Simulation summary

Crystal & Case & Theory & Remark & Vacuum-level shift upon adsorption (vs. the adsorbate-free surface) [eV] \\
\hline
bare monoclinic HfO2(001) & intact adsorbed O3, coverage 0.95 per nm² & r2SCAN on r2SCAN+rVV10 geometries & the surface is metastable, as it has a lower form; at best metastable, as a reacted form is lower; a bond of the surface opens & 0.33 \\
(101)-oriented α-cristobalite SiO₂ with surface concentrations of 2.4 × 10¹⁴ OSi(CH3)3/cm² and 2.4 × 10¹⁴ OH/cm² & reacted SOCl2 (turned into CH3Cl2OS (with CH3 from the slab, on Si)), at a coverage of 0.61/nm² & r2SCAN on r2SCAN+rVV10 geometries & one of several forms of this termination; other products may be lower & 0.66 \\